Pb6SnS7 [R-3], -1% uniaxial strain along [11-20]
functional: DFT-PBE
computed band-gap energy: 0.32 eV

ReMn2Cu3Al6 [C2/m], +1.5% uniaxial strain along [001]
functional: DFT-PBE
a-axis lattice constant: 12.21 Å
lattice constant b: 4.081 Å
unit-cell edge length c: 7.729 Å
D_calc: 6.596 g/cc
mean nearest-neighbor separation: 2.585 Å
minimum distance from Mn to its nearest neighbors: 2.573 Å

RuCoPtNi [Pmmm, orthorhombic]
functional: revPBE
computed band-gap energy: 0.00 eV

PdBr2 [C2/c], +2.4% shear strain between [001] and [010]
functional: DFT (LDA)
total energy per atom referenced to zero strain: 0.290 meV/atom
shear stress component: 0.167 GPa

Pb2HfSnO6 [P4/mmm, tetragonal]
functional: WC
computed lowest direct band-gap energy E_dir: 2.436 eV

SrPbAsBr [Pmm2, orthorhombic]
functional: PBE+D3(BJ)
harmonic mean of the directional hole effective masses: 0.843 m₀

TiW4Ru5 [P4/mmm, tetragonal]
functional: vdW-DF2
density of states within about 0.2 eV of the Fermi energy: 0.944 states/eV per atom

ordered W0.5Mo0.5Co3 [P-6m2, hexagonal], -2% uniaxial strain along [11-20]
functional: EAM (force field)
average volume per atom: 12.3 Å^3/atom

HfNbRu2Mo4 [P4/mmm, tetragonal]
functional: DFT-PBEsol
average volume per atom: 15.5 Å^3/atom

Ge3C [P3m1, trigonal]
functional: AM05
average volume per atom: 17.3 Å^3/atom

Ga2AlPAs2 [I-4m2, tetragonal], +1.5% uniaxial strain along [100], other dimensions held
functional: PBE0@PBE
computed lowest direct band-gap energy E_dir: 2.601 eV

rutile MoO2, started as rutile
functional: DFT-PBE
formation energy: -1.78 eV atom⁻¹
lab value: formation enthalpy = -1.879 eV/atom (tetragonal, TiO2 type, 298 K)

SrCaZr2O6 [P4/mmm, tetragonal]
functional: DFT-PBEsol
a-axis lattice constant: 4.114 Å
unit-cell edge length c: 8.227 Å
D_calc: 4.843 g/cc
mean nearest-neighbor separation: 2.222 Å

FeCoB2 [I-4m2, tetragonal], +1% uniaxial strain along [100]
functional: DFT-PBEsol
unit-cell edge length c: 14.54 Å
D_calc: 7.319 g/cc
mean nearest-neighbor separation: 1.942 Å
minimum distance from B to its nearest neighbors: 1.792 Å
longest B–neighbour distance in the first coordination sphere: 1.804 Å
mean lateral strain ε_lat: -0.307 %

LiScS2 [R-3m]
functional: DFT-PBEsol
second-order elastic constant C33: 92.58 GPa
second-order elastic constant C44: 30.95 GPa
Poisson's ratio (Voigt–Reuss–Hill average): 0.226
speed of sound (longitudinal, polycrystalline): 6.372 km s⁻¹
isotropic aggregate VS: 3.792 km s⁻¹
Debye temperature (elastic): 483.4 K

SnGe3SSe3 [Pm], at 2 GPa
functional: DFT-HSE06
computed band-gap energy: 0.93 eV